crystal & space group & case & method & result \\
\hline
orthorhombic BaBiCdK$_2$Sb & I2$_1$2$_1$2$_1$, No. 24 & - & SevenNet-l3i5 (machine-learned potential) & E$_f$ -0.56 eV/atom \\
tetragonal Co$_3$IrNb$_4$ & I4/mmm, No. 139 & uniaxial [110] strain of -1.5% & MGGAC & calculated band gap E$_g$ 0.00 eV \\